{"compound": "YBiO2S", "space_group": "P21/m", "method": "DFT (r2SCAN)", "ΔE_f [eV/atom]": -2.26}
{"compound": "monoclinic Ce2Sm2C2Br2Cl3", "space_group": "C2/m", "method": "r²SCAN+rVV10", "ΔE_f [eV/atom]": -1.81}
{"compound": "Ca2Cu4GeSi3", "space_group": "P-4m2", "method": "DFT (r2SCAN)", "ΔE_f [eV/atom]": -0.36}
{"compound": "Mo3O4(PO4)3", "space_group": "P-1", "method": "r²SCAN+U", "ΔE_f [eV/atom]": -2.17}
{"compound": "monoclinic Sc3Au2Al4", "space_group": "C2/m", "method": "DFT (r2SCAN)", "ΔE_f [eV/atom]": -0.68}
{"compound": "tetragonal Mg3Au4Al", "space_group": "P4/mmm", "method": "DFT (r2SCAN)", "ΔE_f [eV/atom]": -0.55}
{"compound": "tetragonal Ti5TaSb2", "space_group": "P-4m2", "method": "DFT (r2SCAN)", "ΔE_f [eV/atom]": -0.39}
{"compound": "orthorhombic Y3Os8B6", "space_group": "Fmmm", "method": "DFT (r2SCAN)", "ΔE_f [eV/atom]": -0.42}
{"compound": "ThFe5P3", "space_group": "Pnma", "method": "DFT (r2SCAN)", "ΔE_f [eV/atom]": -0.56}
{"compound": "monoclinic C6H8CdI2N4", "space_group": "C2/c", "method": "r²SCAN+rVV10", "ΔE_f [eV/atom]": -0.11}
{"compound": "orthorhombic Sc4ZrAu5", "space_group": "Pmmm", "method": "DFT (r2SCAN)", "ΔE_f [eV/atom]": -0.79}
{"compound": "Ca5Ge3F", "space_group": "I4/mcm", "method": "DFT (r2SCAN)", "ΔE_f [eV/atom]": -1.33}
{"compound": "tetragonal Ni12GaSn3", "space_group": "P4/mmm", "method": "DFT (r2SCAN)", "ΔE_f [eV/atom]": -0.16}
{"compound": "monoclinic TlCr(SO4)2", "space_group": "C2/m", "method": "r²SCAN+U", "ΔE_f [eV/atom]": -1.73}
{"compound": "cubic VWMo2", "space_group": "Fm-3m", "method": "DFT (r2SCAN)", "ΔE_f [eV/atom]": -0.11}
{"compound": "monoclinic Rh5Ir7", "space_group": "C2/m", "method": "DFT (r2SCAN)", "ΔE_f [eV/atom]": 0.00}
{"compound": "hexagonal Y2Sc", "space_group": "P-62m", "method": "DFT (r2SCAN)", "ΔE_f [eV/atom]": 0.04}
{"compound": "ThSnS", "space_group": "P4/nmm", "method": "DFT (r2SCAN)", "ΔE_f [eV/atom]": -1.51}
{"compound": "monoclinic MgV2Ir3Sb3", "space_group": "Cc", "method": "DFT (r2SCAN)", "ΔE_f [eV/atom]": -0.54}
{"compound": "tetragonal Rh2AgGa2", "space_group": "P4/mbm", "method": "DFT (r2SCAN)", "ΔE_f [eV/atom]": -0.49}
{"compound": "orthorhombic La5PdAg2", "space_group": "Pbam", "method": "DFT (r2SCAN)", "ΔE_f [eV/atom]": -0.31}
{"compound": "tetragonal Ni2Rh9Pt", "space_group": "P4/mmm", "method": "DFT (r2SCAN)", "ΔE_f [eV/atom]": 0.01}
{"compound": "Bi2MgTe4", "space_group": "R-3m", "method": "r²SCAN+rVV10", "ΔE_f [eV/atom]": -0.47}
{"compound": "monoclinic NiSe2O5", "space_group": "C2/c", "method": "r²SCAN+U+rVV10", "ΔE_f [eV/atom]": -0.92}
{"compound": "triclinic C19H15ClN2O", "space_group": "P-1", "method": "r²SCAN+rVV10", "ΔE_f [eV/atom]": -0.01}
{"compound": "HfIr4Zn2Ga", "space_group": "P4/mmm", "method": "DFT (r2SCAN)", "ΔE_f [eV/atom]": -0.62}
{"compound": "trigonal SrPt6B4", "space_group": "P-3m1", "method": "DFT (r2SCAN)", "ΔE_f [eV/atom]": -0.49}
{"compound": "rhombohedral AgCu2PdCl6", "space_group": "R-3", "method": "r²SCAN+rVV10", "ΔE_f [eV/atom]": -0.68}
{"compound": "orthorhombic LaYCo4", "space_group": "Pmmm", "method": "DFT (r2SCAN)", "ΔE_f [eV/atom]": -0.04}
{"compound": "Mg14AlSn", "space_group": "Amm2", "method": "DFT (r2SCAN)", "ΔE_f [eV/atom]": 0.00}
{"compound": "Mg2CuSn", "space_group": "P21/m", "method": "DFT (r2SCAN)", "ΔE_f [eV/atom]": -0.10}
{"compound": "orthorhombic MnPt2Zn", "space_group": "Pmmm", "method": "DFT (r2SCAN)", "ΔE_f [eV/atom]": -0.70}